Computed values

initially clean Si(100)-p(2×2) with buckled dimers after adsorption of 8.5 F atoms per nm², periodic surface cell, 1.18 nm² in area; r2SCAN+rVV10 (remark: a rebuilt layer, which a real surface needn't reach; from a provisional projection); mean ICOHP of the intact back bonds to Si before the modification (surface Si bonded to 1 F of the added atoms) -5.59 eV; mean ICOHP of the intact back bonds to Si after the modification (surface Si bonded to 1 F of the added atoms) -5.52 eV